Calculated properties

- Ga2 S1 Te1 (P-3m1), 2D form, 1-layer: rev-vdW-DF2 (remark: doubtful) ionization potential 4.97 eV
- (110) Fe4 Ga1 Ti3 surface (P4/mmm), t_film = 6.2 Å: SOGGA (remark: doubtful) work function φ 4.59 eV